Within DD-r2SCAN, a V_N center in h-BN (spin magnetic moments of 1 and 0 μB in charge states 0 and -1, respectively) (remark: such values missed their lab check) is found to have a PL band width W(0 K) for electron capture by the 0 state of 0.46 eV and a free-to-bound emission linewidth at 0 K (hole capture in charge state -1) of 0.55 eV. Mg on Si's site next to P on C's site in 4H-SiC (P63mc) (on the quasi-cubic site of C and the quasi-cubic site of Si, net spin 1 μB at charge 0 and 0 μB at charge -1) was studied in HSE (remark: such values missed their lab check), where its PL band width W(0 K) for electron capture by the 0 state equals 0.41 eV and its free-to-bound emission linewidth at 0 K (hole capture in charge state -1) equals 0.34 eV. Within HISS, Be on C's site next to O on C's site in C (Fd-3m) (net spin 0 μB at charge 0 and 1 μB at charge -1) (remark: such values missed their lab check) is found to have a free-to-bound emission linewidth at 0 K (hole capture in charge state -1) of 0.34 eV. Os on Ti's site in rutile TiO2 (P42/mnm) (net spin 2 μB at charge +2 and 3 μB at charge +1) was studied in r²SCAN (remark: depends on the cell's size; such values missed their lab check), where its PL band width W(0 K) for electron capture by the +2 state equals 0.50 eV.